r2SCAN+rVV10 gives a gain peak (mostly the antisymmetric C-H stretch of CH3 bonded to N; the lower in wavenumber of 2 such) in the infrared difference spectrum (after less before, reacting groups only, field normal to the surface, 20 cm-1 line width) of the step B-O-H* + Hf(NMe2)4 → B-O-Hf(NMe2)3* + HNMe2 (earlier: BCl3 binds at O-H and loses Cl as HCl, then H2O replaces the grafted group's Cl with OH, releasing HCl (twice)) on α-cristobalite SiO2(101) with a single-silanol density of 4.9 nm⁻² (1.6 nm² cell) (remark: not checked against measurements; the product may have lower forms) a ΔI_IR gained per cell (equal-height single line) of 51 km/mol.
r2SCAN+rVV10 predicts that a gain peak (mostly the N-C stretch of CH3 bonded to N; the higher in wavenumber of 2 such) in the infrared difference spectrum (after less before, reacting groups only, field normal to the surface, 20 cm-1 line width) of the step Hf(NEtMe)4 → Hf(NEtMe)3* + NEtMe* on pristine Si(100) in the p(2×2) asymmetric-dimer structure (1.2 nm² cell) (remark: not checked against measurements; the product may have lower forms) has a ΔI_IR gained per cell (equal-height single line) of 11 km/mol.